Calculated properties

## HfCp(NMe2)3 adsorbed on bare Ta(110), 0.81 intact molecules per nm²
r²SCAN+rVV10 results
shortest N_ads–Ta_surf bond distance: 2.24 Å
largest change in d(Hf–N) from the free to the adsorbed molecule: 0.198 Å
largest change in d(Hf–C) from the free to the adsorbed molecule: 0.107 Å
largest change in d(C–N) from the free to the adsorbed molecule: 0.029 Å

## MeNH2 adsorbed on bare cubic TaN(100), distorted, coverage 0.65 per nm², intact
RPBE results
remark: the thin slab distorts; the surface is metastable, as it has a lower form
shortest N_ads–Ta_surf bond distance: 2.37 Å